According to rMS-RPBEl, a (100)-oriented surface of titanium aluminum nitride TiAlN [I-4m2] (slab thickness = 6.2 Å) has a work function of 3.3 eV. At the PBEsol level, a (100)-oriented surface of TaFePt2 intermetallic [I4/mmm] (slab thickness = 5.7 Å) shows a work function of 4.9 eV. At the r2SCAN+SOC level, a (10-10)-oriented surface of Ta3V3Rh2 intermetallic [R32] (slab thickness = 10.0 Å) (remark: doubtful: it includes the strain energy of another functional's geometry) shows a surface energy of 3.0 J/m². At the r2SCAN+rVV10 level, SrMo2Si2C [P4/mmm] shows a density of states within about 0.4 eV of the Fermi level of 0.421 states/eV per atom. According to PBEsol, Cu2Ge3O8(100) surface [C2/m] (slab thickness = 14.4 Å) (remark: not the ground state) has a net magnetic moment of 0.2 μB per atom. According to PBEsol, Sc substituting for Ta in TaSi2 [P3212] (1 in 9) has a density of states within about 0.4 eV of the Fermi level of 0.276 states/eV per atom. According to HSE06, silver substituting for mercury (AgHg) (site 2 of 2) in beryllium mercury telluride BeHg3Te4 [Amm2] (1 in every 12 substituted) has a substitution energy of 0.7 eV. According to HSE06, a neutral Sn-on-Te antisite (next to 6 Sn) in Sn4Ge2S3Te3 [Pm] (24-atom cell) has a theoretical gap between filled and empty levels of 0.000 eV. According to TM, the vanadium chromium carbide V2CrC2 [Cmc21] has a density of states within about 0.4 eV of the Fermi level of 0.648 states/eV per atom. According to PET-OMat-S (machine-learned potential), SnRh4Y2Mg2Si3 [Cm] has a volume of 18 Å³ per atom. At the r²SCAN level, a thin (001)-oriented layer of SrMg2Ag intermetallic (ca. 13 Å thick, outermost magnesium exchanged for cadmium) shows a work function of 3.6 eV. According to HISS, Be6Nb8V [P1] (close pair) (remark: doubtful: it includes the strain energy of another functional's geometry) has an interaction energy of the pair (negative for attraction) of 0.357 eV.